crystal & space group & method & result \\
\hline
C16H8Br2N2 & Cc & r2SCAN+rVV10 & n(C 2p) per atom summed over filled states 2.7; mean energy of the filled carbon 2p states measured from the valence band edge -5.02 eV; n(H 1s) per atom summed over filled states 0.7; mean energy of the filled hydrogen 1s states measured from the valence band edge -6.04 eV; n(N 2p) per atom summed over filled states 3.5; mean energy of the filled nitrogen 2p states measured from the valence band edge -3.78 eV \\
BaSr3Pu2N6 & C2/m & r²SCAN & n(N 2p) per atom summed over filled states 4.2; mean energy of the filled nitrogen 2p states measured from the valence band edge -2.27 eV \\
MnFeCoGa & Pmmm & r²SCAN & n(Ga 4s) per atom summed over filled states 1.3; normalized first moment of the occupied Ga 4s projected density of states about EF -7.62 eV; n(Ga 4p) per atom summed over filled states 2.7; normalized first moment of the occupied Ga 4p projected density of states about EF -3.99 eV \\
Zn2TaMoO6 & P2_1/m & r2SCAN+U & n(O 2p) per atom summed over filled states 5.1; mean energy of the filled oxygen 2p states measured from the valence band edge -3.98 eV \\
Co2Ti3V(PO4)6 & P1 & r2SCAN+U & n(Co 3d) per atom summed over filled states 7.2; mean energy of the filled cobalt 3d states measured from the valence band edge -4.22 eV; n(Ti 3d) per atom summed over filled states 1.9; mean energy of the filled titanium 3d states measured from the valence band edge -5.82 eV; n(V 3d) per atom summed over filled states 3.1; mean energy of the filled vanadium 3d states measured from the valence band edge -2.97 eV \\
AgIn6Sn2 & C2/m & r²SCAN & n(Ag 4d) per atom summed over filled states 9.7; normalized first moment of the occupied Ag 4d projected density of states about EF -5.36 eV; n(In 5s) per atom summed over filled states 1.4; normalized first moment of the occupied In 5s projected density of states about EF -4.65 eV; n(In 5p) per atom summed over filled states 1.7; normalized first moment of the occupied In 5p projected density of states about EF -3.52 eV \\
Ba3Pd4In4 & I-43m & r²SCAN & n(In 5p) per atom summed over filled states 2.4; normalized first moment of the occupied In 5p projected density of states about EF -1.98 eV \\
RbBaMoF6 & P-31c & r2SCAN+U & n(Rb 4p) per atom summed over filled states 6.0; mean energy of the filled rubidium 4p states measured from the valence band edge -9.46 eV; n(Ba 5p) per atom summed over filled states 5.9; mean energy of the filled barium 5p states measured from the valence band edge -11.64 eV; n(Mo 4d) per atom summed over filled states 3.9; mean energy of the filled molybdenum 4d states measured from the valence band edge -2.39 eV \\
Sr2GaTiO6 & Fm-3m & r²SCAN & n(Ga 4s) per atom summed over filled states 0.4; normalized first moment of the occupied Ga 4s projected density of states about EF -5.86 eV; n(Ga 4p) per atom summed over filled states 0.7; normalized first moment of the occupied Ga 4p projected density of states about EF -3.71 eV; n(Ti 3d) per atom summed over filled states 2.0; normalized first moment of the occupied Ti 3d projected density of states about EF -3.00 eV \\
Mg5Pt & Cmcm & r²SCAN & n(Pt 5d) per atom summed over filled states 9.6; normalized first moment of the occupied Pt 5d projected density of states about EF -3.46 eV \\
LaMgIn5 & P4/mmm & r²SCAN & n(La 5d) per atom summed over filled states 2.4; normalized first moment of the occupied La 5d projected density of states about EF -2.42 eV; n(La 4f) per atom summed over filled states 0.2; normalized first moment of the occupied La 4f projected density of states about EF -1.12 eV; n(In 5s) per atom summed over filled states 1.3; normalized first moment of the occupied In 5s projected density of states about EF -5.26 eV \\
Sc5Rh2Al4 & Pbam & r²SCAN & n(Sc 3d) per atom summed over filled states 1.8; normalized first moment of the occupied Sc 3d projected density of states about EF -1.90 eV; n(Rh 4d) per atom summed over filled states 8.4; normalized first moment of the occupied Rh 4d projected density of states about EF -2.80 eV; n(Al 3p) per atom summed over filled states 2.4; normalized first moment of the occupied Al 3p projected density of states about EF -2.38 eV \\
KTlCoCl4 & P2_1/m & r2SCAN+U+rVV10 & n(K 3p) per atom summed over filled states 6.0; mean energy of the filled potassium 3p states measured from the valence band edge -12.00 eV; n(Tl 6s) per atom summed over filled states 1.9; mean energy of the filled thallium 6s states measured from the valence band edge -3.02 eV; n(Tl 6p) per atom summed over filled states 0.8; n(Co 3d) per atom summed over filled states 7.2 \\
LiBi3O4Cl2 & Amm2 & r²SCAN & n(Cl 3p) per atom summed over filled states 5.6; mean energy of the filled chlorine 3p states measured from the valence band edge -1.56 eV \\
Sc2Zr4N3S3 & C2/c & r²SCAN & n(Sc 3d) per atom summed over filled states 1.7; normalized first moment of the occupied Sc 3d projected density of states about EF -3.68 eV; n(Zr 4d) per atom summed over filled states 2.7; normalized first moment of the occupied Zr 4d projected density of states about EF -3.66 eV; n(N 2p) per atom summed over filled states 4.1; normalized first moment of the occupied N 2p projected density of states about EF -5.28 eV \\
CuSeS & Pmn2_1 & r²SCAN & n(Cu 3d) per atom summed over filled states 9.6; normalized first moment of the occupied Cu 3d projected density of states about EF -2.77 eV; n(Se 4p) per atom summed over filled states 4.3; normalized first moment of the occupied Se 4p projected density of states about EF -3.98 eV; n(S 3p) per atom summed over filled states 4.5; normalized first moment of the occupied S 3p projected density of states about EF -4.35 eV \\